Calculated properties

Al_Mo defect in a free-standing 2H-MoSe2 monolayer by dielectric-dependent range-separated hybrid r2SCAN (remark: such values missed their lab check) => ε(+/0) − Ev 0.23 eV, Ec − ε(+/0) 2.21 eV, (+1/0) charge transition level relative to the vacuum level -5.76 eV, ε(0/−) − Ev 1.37 eV, Ec − ε(0/−) 1.06 eV, (0/-1) charge transition level relative to the vacuum level -4.61 eV
zinc-blende InSb in F-43m, C on Sb's site by HSE06 + a hydrogenic model with r2SCAN's band mass (remark: an unsure finite-size correction; spin-orbit coupling matters here, and is left out; this method missed its lab check) => ε(0/−) − Ev 0.02 eV, Ec − ε(0/−) 0.34 eV
Cr_Mo–H_ad complex in free-standing monolayer 2H-MoS2 by HSE06 hybrid DFT (remark: such values missed their lab check) => ε(+/0) − Ev 0.36 eV, Ec − ε(+/0) 1.86 eV, (+1/0) charge transition level relative to the vacuum level -6.01 eV, ε(0/−) − Ev 1.74 eV, Ec − ε(0/−) 0.48 eV, (0/-1) charge transition level relative to the vacuum level -4.63 eV
B1 MgO, substitutional Pd on the Mg site (Pd_Mg) by HSE06 hybrid DFT (remark: less sure for a partly filled d or f shell; the host's gap may be too narrow) => ε(−/2−) − Ev 5.87 eV, Ec − ε(−/2−) 0.67 eV
nitrogen substituting for oxygen in amorphous indium gallium zinc oxide (In:Ga:Zn = 2:1:2), O site originally coordinated by Zn (1.98 Å) and two In (2.08 and 2.09 Å) by r2SCAN meta-GGA (remark: a learned potential made the glass; not checked against measurements, and a related check on crystals missed; one site in one model) => ε(+/−) − Ev 0.57 eV
nitrogen substituting for oxygen in amorphous indium gallium zinc oxide (In:Ga:Zn = 2:1:1), O site originally coordinated by Ga (1.87 Å) and two In (2.05 and 2.14 Å) by r2SCAN meta-GGA (remark: a learned potential made the glass; not checked against measurements, and a related check on crystals missed; one site in one model) => ε(+/−) − Ev 0.35 eV
B4 ZnO, substitutional Rh on the Zn site (Rh_Zn), M_tot = 2 μ_B at q = +1, M_tot = 3 μ_B at q = 0 by HISS (remark: this method missed its lab check) => ε(+/0) − Ev 1.68 eV, Ec − ε(+/0) 1.78 eV
monoclinic HfO2, substitutional Ca on the Hf site (Ca_Hf), most stable geometry for each charge state by r2SCAN meta-GGA (remark: a doubtful state; not checked against measurements) => ε(0/2−) − Ev 0.39 eV, dε(0/-2)/dP, referenced to the VBM 12 meV/GPa, d[EC − ε(0/-2)]/dP -7 meV/GPa
4H-SiC, substitutional Os on the Si site (Os_Si), most stable geometry for each charge state by HSE06 hybrid DFT (remark: not checked against measurements) => ε(0/−) − Ev 2.77 eV, dε(0/-1)/dP, referenced to the VBM 4 meV/GPa, d[EC − ε(0/-1)]/dP -2 meV/GPa
β-Si3N4 in P6_3/m, hexagonal, substitutional Al on the Si site paired with interstitial O (Al_Si–O_i), most stable geometry for each charge state by DD-r2SCAN (remark: not checked against measurements) => ε(0/−) − Ev 1.17 eV, dε(0/-1)/dP, referenced to the VBM -1 meV/GPa, d[EC − ε(0/-1)]/dP 15 meV/GPa
cubic Sc2O3 in Ia-3, cubic, substitutional Al on the Sc site (Al_Sc), most stable geometry for each charge state by r2SCAN meta-GGA (remark: one charge would lose its carrier to a band; not checked against measurements) => ε(0/−) − Ev 4.69 eV, dε(0/-1)/dP, referenced to the VBM 18 meV/GPa, d[EC − ε(0/-1)]/dP -9 meV/GPa
rutile TiO2 in P42/mnm, interstitial Pd by G₀W₀@r2SCAN + r2SCAN relaxation energies (remark: a lower state may be missing; less sure for a partly filled d or f shell; the host's gap is unsure; not converged with the cell's size; not checked against measurements) => ε(2+/0) − Ev 2.55 eV